- A-type lanthanum(III) oxide, La-site Fe (FeLa), charge +2, spin 7/2, about Cs symmetry, nucleus: La with 8 O at 2.35 to 2.85 Å, 4.2 Å from the atom with the most spin: PBEsol on HSE06 geometries (remark: hardly checked against measurements for such a metal; not a gapped ground state in this method; the isotropic part lacks core polarization) ¹³⁹La Fermi contact hyperfine coupling -2.51 MHz, ¹³⁹La dipolar hyperfine term A_dip (A∥ = A_iso + 2A_dip) -0.04 MHz
- ZrSiO4 in I41/amd, La on Zr's site next to N on O's site, charge 0, spin 1, about Cs symmetry, nucleus: La with 7 O at 2.30 to 2.47 Å and 1 N at 2.67 Å, part of the defect, 2.67 Å from the atom with the most spin: DD-PBE0 on HSE06 geometries (remark: the ground state is unsure; the isotropic part lacks core polarization) ¹³⁹La Fermi contact hyperfine coupling 15.6 MHz, ¹³⁹La dipolar hyperfine term A_dip (A∥ = A_iso + 2A_dip) 17.9 MHz